Simulation summary

Calculations on KLiSi$_{2}$O$_{5}$ in P2$_{1}$, no. 4 with HSE06 yield a magnetic moment of 0.00 μB per atom.
With HSE06, we obtain for Mn$_{3}$GeO$_{6}$ in R3, no. 146 a calculated least direct gap of 2.47 eV.
Calculations on Cs$_{3}$BAs$_{2}$ in C2/c, no. 15 with r2SCAN+rVV10 yield a magnetic moment of 0.00 μB per atom.
With r²SCAN, we obtain for Ta$_{4}$Ni$_{2}$C (110) in Fd$\bar{3}$m, no. 227 (spin-restricted) a surface energy of 3.17 J/m².